Calculated properties

formula; space group; system; method; conduction-band effective mass [m_e]
GeSiO4; P21/c; +1.2% biaxial strain in the (010) plane; GGA-PBE; 0.32